Calculated properties

1. solid Ru(C4H6)(CO)3 (C4H6 has SMILES C=CC=C), molecular crystal, space group Pnma, 4 formula units per primitive cell, hypothetical packing copied from the Fe analogue: r2SCAN+rVV10//rev-vdW-DF2 (remark: the same calculation in rev-vdW-DF2 missed its lab check on differences between like compounds; melting and decomposition are ignored) common logarithm of the equilibrium vapor pressure in Pa at -50 °C -2.7, common logarithm of the equilibrium vapor pressure in Pa at 0 °C 0.6, common logarithm of the equilibrium vapor pressure in Pa at 25 °C 1.8, common logarithm of the equilibrium vapor pressure in Pa at 50 °C 2.8, temperature for a sublimation pressure of 1 Torr 307 K
2. low-density non-crystalline InGaZnO4 (mass density 4.75 g/cm³), O atom (bonded to 1 Ga and 2 Zn; 2.74 Å from the defect) at an O vacancy (charge +2; the missing O was bonded to 1 In, 1 Ga and 1 Zn; nearest metals Zn at 2.0 Å, In at 2.3 Å, Ga at 2.9 Å, Zn at 3.2 Å and Ga at 3.3 Å): r2SCAN (remark: such values missed their lab check; a learned potential made the glass) ¹⁷O C_Q 5.38 MHz, η (EFG) 0.41
3. reaction of the silicon oxynitride model cluster SiF3-OSi(NH2)3 with HF in water to break the Si–O bond, with 3 extra explicit water molecules and 1 M etchant, via an associative route: ωB97M-V/SMD//B3LYP-D4 (remark: this method missed its lab check) gas-phase electronic contribution to the activation free energy at 25 °C 108.7 kJ/mol, continuum solvation contribution to the Gibbs energy of activation at 25 °C -78.0 kJ/mol, ΔZPVE term in ΔG‡ (25 °C) -5.5 kJ/mol, thermal contribution to the activation enthalpy (excluding zero-point energy) at 25 °C -6.8 kJ/mol, activation entropy term −TΔS‡ at 25 °C 15.3 kJ/mol
4. free-standing Hf0.5Zr0.5O2 slab (parent phase: tetragonal P42/nmc, orientation: (101), cation layers: 8), planes indexed in a 3.6 × 3.6 × 5.2 Å lattice, alternating hafnium and zirconium planes, 2 F replacing oxygen at each of 4 site(s) per 45 Å² per face: r2SCAN on r2SCAN+rVV10 geometries (remark: not checked against measurements) polymorph energy of the bulk from which the slab was cut, measured from the monoclinic (P21/c) bulk 114.1 meV per cation
5. single In atom on freestanding pristine monolayer 1H-MoSe2: r2SCAN+rVV10 (remark: not checked against measurements) out-of-plane migration barrier through the layer from the landing site 4.84 eV
6. amorphous SiO2 with one OH group to six Si (modelled as Si36O75H6), reaction Si-O + HCl → Si-Cl + H-O of one molecule with one Si-O bond, at one 1.64 Å bond picked for a low transition state, with the attacked Si bonded to 4 O, and the leaving O to 2 Si at an angle of 125° to the bond: r2SCAN+rVV10 (remark: this method missed its lab check on reaction energies; the glass is a bond-switching model) energy of the product minus that of the free molecule plus the empty glass 0.16 eV
7. m-ZrO2, O-site Cl, charge 0, spin 1/2, on the O site with 3 Zr at a mean 2.09 Å, about C1 symmetry, nucleus: Zr with 7 O at 2.03 to 2.32 Å, 4.02 Å from the atom with the most spin: HSE06 Voronoi atomic spin population ρ 0.023 electrons, l = 0 projected spin population in the atom's PAW sphere 0.001 electrons, d-orbital spin population in the atom's PAW sphere 0.018 electrons
8. single N-for-O substitution in an amorphous oxide with cation composition In:Ga:Zn = 3:2:1, charge +1, as N bonded to an O, with O bonded to Ga at 1.90 Å, Ga at 1.98 Å, In at 2.64 Å, and N bonded to Ga at 1.95 Å, Ga at 2.09 Å, In at 2.23 Å: r2SCAN (remark: a learned potential made the glass) d(O–N) 1.556 Å, highest harmonic wavenumber of the defect with the host atoms frozen 731 cm⁻¹, Bader charge of that O -0.92 e, Bader charge of that N -0.90 e
9. β-Si3N4(0001) surface with OH and NH densities of 6.0 and 6.0 nm⁻², respectively, reaction O-H* + Ru(acac)2(CO)2 → O-Ru(acac)(CO)2* + Hacac (Ru(acac)2(CO)2 = bis(acetylacetonato)dicarbonylruthenium), supercell area 1.50 nm², p_gas = 10 Pa: transition-state theory on optB88-vdW//r2SCAN+rVV10 (remark: not checked against measurements; the slab has a lower form) Arrhenius activation energy for desorption of the gaseous product at 250 °C 0.96 eV, log10 of the first-order rate constant for desorption of the gaseous product in s⁻¹ at 250 °C 10.2
10. one Bi atom on unsupported 1T-PtSe2 monolayer with one missing Pt atom: HSE06+rVV10 on r2SCAN+rVV10 geometries (remark: not checked against measurements) penetration barrier from above, relative to the landing site 1.65 eV, penetration barrier from below, relative to the landing site 3.28 eV
11. amorphous In-Ga-Zn oxide (In:Ga:Zn = 2:1:1), O atom (bonded to 1 In, 2 Ga and 1 Zn; 3.34 Å from the defect) at interstitial H (charge -1; as H on metal; nearest metals Ga at 1.7 Å, Ga at 1.7 Å, Ga at 2.8 Å, Ga at 3.1 Å and Zn at 3.3 Å): LAK on r2SCAN geometries (remark: such values missed their lab check; a learned potential made the glass; usually not the lowest form at this charge) ¹⁷O C_Q 2.68 MHz
12. hydroxyl-covered monoclinic HfO2(-111) with OH densities of 2.3 nm⁻² (terminal) and 2.3 nm⁻² (bridging), Zr atom (in C6H18N3Zr; bonded to 3 N, and to 2 O of the surface) of reacted Zr(NMe2)4 (split into C6H18N3Zr (on Hf and O) and C2H7N (with H from the slab, with no bond to the surface)), areal coverage of 0.76 per square nanometer: r2SCAN on r2SCAN+rVV10 geometries (remark: other products may be lower) ground-state Bader charge of Zr 2.43 e, Bader charge of Zr with the core hole (hole charge included) 2.37 e, number of electrons gained by the adsorbate on core-hole formation from Bader analysis, which overestimates the charge transfer 0.39